Calculated properties

rhombohedral TaTi2P6TeO24 [R3, No. 146] | r2SCANh | E_f -2.5 eV/atom
monoclinic V2Ni3O8 [P21/c, No. 14] | HSE06 | E_f -2.0 eV/atom
trigonal Ti6C5N2 [P-3m1, No. 164] | r2SCAN+rVV10 | E_f -1.0 eV/atom
monoclinic YCaSiBO6 [Cm, No. 8] | r2SCAN | E_f -3.3 eV/atom